First-principles data

Ba2CaOsO6 [Fm-3m], (110) surface, ending in 2 O over Ba2CaOsO2 | r2SCAN | O surface-atom displacement along the outward normal, referenced to the slab center: -0.22 Å
beta′-NbRu (101), NbRu-terminated, with NbRu beneath | r2SCAN | Ru surface-atom displacement along the outward normal, referenced to the slab center: -0.22 Å | Nb surface-atom displacement along the outward normal, referenced to the slab center: 0.05 Å
Mg3Fe4V6O24 [P-1], (010) surface, ending in O (out of FeO3) over FeO2 (out of FeO3) and V | r²SCAN+U | O surface-atom displacement along the outward normal, referenced to the slab center: -0.14 Å
cubic PdAsSe (110) [No. 198], Se-terminated, with Pd₂AsSe beneath | r2SCAN | Se surface-atom displacement along the outward normal, referenced to the slab center: 0.00 Å